First-principles data

With DFT-LDA, we obtain for ordered AgInSe1.25S0.75 [P1, no. 1] (+2% (001) biaxial strain) a computed bandgap of 0.16 eV.

With hybrid DFT (HSE06), we obtain for PtPd2Zn6 [C2/m] a D(E) averaged from about 0.2 eV below to about 0.2 eV above E_F of 0.203 states/eV per atom.